Calculated properties

DFT-r2SCAN predicts that Cu2MgSiTe4 in I-42m has a ρ_calc of 5.17 g/cm³, an energy relative to the most stable decomposition products of 24 meV per atom and a cohesive energy per atom of 3.25 eV per atom.